First-principles data

Crystal; Space group; Theory; Remark; Electron effective mass [m_e]
ordered In₀.₅Ga₀.₅VO₄; C2/m, no. 12; hybrid DFT (HSE06); -; 2.73
Ba2Bi2O2Te3; C2/m; HLE16; doubtful; 0.41
LaAsO3; R3m; DFT-PBEsol; -; 1.05
ordered Cs₁.₅RbLi₀.₅Sb; R-3m, no. 166; rev-vdW-DF2; -; 0.15
NaLaLi2Cl6; R3; hybrid DFT (HSE06); doubtful; 2.79
KBC; P-6m2, no. 187; MN15-L; -; 0.21
ordered Cs₀.₅Rb₀.₅Te; Pmc2₁, no. 26; DFT (r2SCAN); -; 1.07
Cs₂AuH; R-3m, no. 166; DFT-PBEsol; -; 0.35
Hf₄SnS₆Se₄; P3m1, no. 156; HSE06+D3(BJ); -; 0.51
CsPbInCl6; P312; DFT-PBEsol; -; 1.19
CaBiTe3; C2/m; vdW-DF3-opt2; -; 0.35
ordered Mg₀.₂Cd₀.₂Zn₀.₆S; R3m, no. 160; TASK; -; 0.26
Ca₂AlNbO₆; Fm-3m, no. 225; vdW-DF-cx; -; 0.79
SrSc₂O₄; P2₁/m, no. 11; AM05; doubtful; 1.29
ordered Hg₀.₂₅Cd₀.₂₅Zn₀.₅Te; P-4m2, no. 115; DFT-PBEsol; -; 0.04
ordered Ba₀.₅Sr₀.₅Ag₂S₂; C2/m, no. 12; DFT (r2SCAN); -; 0.20
RbCdPBr₃Cl₃; P1, no. 1; hybrid DFT (HSE06); doubtful; 1.69
AgIn₂AsS₂; I-4m2, no. 119; TASK; -; 0.12
CdZn₅S₅Se; P3m1, no. 156; HSEsol; -; 0.19
BiFeB₂O₆; R-3, no. 148; DFT-PBEsol; "not the ground state; doubtful: two programs disagree under PBEsol"; 1.70
NbRuP; F-43m, no. 216; DFT-PBEsol; doubtful: the gap is so narrow that the bands may be inverted; 0.27
InGaSTe₂; Cc, no. 9; DFT-PBEsol; -; 0.26
RbKAuAs; Amm2, no. 38; DFT (r2SCAN); -; 0.34
SrMg₄S₂O₃; Cm, no. 8; DFT (LDA); -; 0.30
In₃AsS₃; Cm, no. 8; AM05; doubtful: the gap is so narrow that the bands may be inverted; 0.11
Sr₂AgCuAs₂; P-6m2, no. 187; hybrid DFT (HSE06); -; 0.06
PtPbF6; R-3; HSE12s; doubtful: it relaxed to a cell whose proportions differ from the given one's by over 8%; 0.82
CaMgSe₂; R3m, no. 160; DFT (LDA); -; 0.82
Cu₂TlAlSe₃S; P1, no. 1; hybrid DFT (HSE06); -; 0.13
K₂BeGeTe₄; I-4, no. 82; DFT-PBEsol; -; 3.23
Li₂CuAs; F-43m, no. 216; r2SCAN+D4; -; 0.13
Ca2LaNbO6; I4/m; r2SCAN+rVV10; -; 0.96